| crystal | case | theory | product-state bond length of the newly formed H–Sb bond [Å] |
|---|---|---|---|
| otherwise clean GaSb(110) | reaction PHC(CH3)3* → PH* + H* + CH2C(CH3)2(g) (β-hydride elimination; the group's β H atom goes to a surface Sb atom that is three or more bonds from its site) at two bonded surface atoms (Ga-PHC(CH3)3 and Sb-H), 1.58 nm² cell | r2SCAN+rVV10 | 1.75 |